## marcasite FeTe₂
vdW-DF-cx results
remark: doubtful: it includes the strain energy of another functional's geometry
energy of formation: -0.1 eV per atom
measured: formation enthalpy -17.3 kcal/mol (ε, 298 K)

## SnGeSi6C8 in Cm
PET-MAD-S 1.6 (machine-learned potential) results
energy of formation: 0.0 eV per atom

## rhombohedral Li₅Sn₂ in R3̄m
DFT (PBE) results
energy of formation: -0.4 eV per atom
measured: formation enthalpy -282 kJ/mol (δ)

## IrRh2Al3 in C2/m
DFT (PBEsol) results
energy of formation: -1.0 eV per atom

## orthorhombic Al₅P₃As₂ in Imm2
DFT (PBEsol) results
energy of formation: -0.5 eV per atom

## CsCl-type LaHg in Pm3̄m
DFT (PBE) results
energy of formation: -0.5 eV per atom

## monoclinic HgZnSnSe₂S₂ in C2
DFT (PBEsol) results
energy of formation: -0.4 eV per atom

## cubic Na₆CdCl₈ in Fm3̄m
PBE+D3(BJ) results
remark: doubtful: it includes the strain energy of another functional's geometry
energy of formation: -1.8 eV per atom

## hexagonal HfMoN₂ in P6̄m2
DFT (PBEsol) results
energy of formation: -1.1 eV per atom

## tetragonal LaSiGeTaO₈ in I4̄m2
DFT (PBE) results
energy of formation: -2.6 eV per atom

## SnSi4 in C2
PET-OMAD-S (machine-learned potential) results
energy of formation: 0.1 eV per atom

## tetragonal Ba₄Zr₂SnPbO₁₂ in I4/mmm
MACE-MPA-0 (machine-learned potential) results
energy of formation: -2.7 eV per atom

## CoCuAl2 in Pmn21
DFT (PBEsol) results
energy of formation: -0.3 eV per atom

## rhombohedral Ca₃AsPO₈ in R3m
DFT-LDA results
remark: doubtful: it includes the strain energy of another functional's geometry
energy of formation: -2.9 eV per atom

## K2Pt4Se3S3 in Cm
DFT (PBE) results
energy of formation: -0.7 eV per atom

## cubic KI in Pm3̄m
DFT (r2SCAN) results
remark: doubtful: it includes the strain energy of another functional's geometry
energy of formation: -1.8 eV per atom
measured: KI (Fm-3m): formation enthalpy -327.65 kJ/mol (298 K)

## monoclinic MgSiO₃ in C2/m
WC results
remark: doubtful: it includes the strain energy of another functional's geometry
energy of formation: -2.7 eV per atom
measured: MgSiO3 (enstatite, Pbca): formation enthalpy -1548.9 kJ/mol (298 K)

## Ni6Al7In2 in R3
PET-OMat-S (machine-learned potential) results
energy of formation: -0.5 eV per atom

## orthorhombic LaYTe₆ in Amm2, free-standing 2D crystal, layer count 1
PBE+D3(BJ) results
energy of formation: -1.0 eV per atom

## triclinic Zr₄Se₅S₃ in P1
PET-MAD-S 1.6 (machine-learned potential) results
energy of formation: -1.6 eV per atom

## CuPt-ordered Ga₂PAs
TPSS results
remark: doubtful: it includes the strain energy of another functional's geometry
energy of formation: -0.4 eV per atom

## tetragonal Y₂Al₅In in I4/mmm
DFT (r2SCAN) results
energy of formation: -0.4 eV per atom

## monoclinic HfSiO₄ in C2
MACE-MPA-0 (machine-learned potential) results
energy of formation: -3.1 eV per atom
measured: HfSiO4 (hafnon (zircon structure), I41/amd): formation enthalpy -2050.6 kJ/mol (298 K, drop solution calorimetry)

## hexagonal NbO₂ in P6₃/mmc
PBE+D3(BJ) results
energy of formation: -2.3 eV per atom
measured: NbO2 (I41/a): formation enthalpy -194 kcal/mol (298 K)

## hexagonal LuOs₂ in P6₃/mmc
MS2 results
remark: doubtful: it includes the strain energy of another functional's geometry
energy of formation: -0.3 eV per atom

## cubic ZnMn₂S₄ in Fd3̄m
DFT (PBE) results
energy of formation: -0.6 eV per atom

## monoclinic ScAlN₂ in C2/m
DFT (PBE) results
energy of formation: -1.5 eV per atom

## monoclinic HfZrGeSi₃N₈ in Pm
optB88-vdW results
remark: doubtful: it includes the strain energy of another functional's geometry
energy of formation: -1.0 eV per atom

## rhombohedral Sn₂S₃Se in R3̄m
DFT (PBE) results
energy of formation: -0.4 eV per atom

## tetragonal Ag₄WO₄ in I4/mmm
DFT (PBEsol) results
remark: doubtful: it includes the strain energy of another functional's geometry
energy of formation: -0.7 eV per atom

## rhombohedral Al₂AsSb in R3m
TPSS results
energy of formation: -0.3 eV per atom

## orthorhombic MgZnCd₂O₄ in Cmc2₁
DFT (r2SCAN) results
energy of formation: -1.7 eV per atom